Compound  Symmetry  Theory  Result
MgGa$_{2}$Te$_{4}$  I$\bar{4}$2m, no. 121  r2SCAN, of the electrons alone, at long wavelengths  RI 2.810; birefringence 0.126
Li$_{3}$Ge$_{4}$Br$_{11}$  P$\bar{1}$, no. 2  HSE06  calculated band gap E$_{g}$ 2.94 eV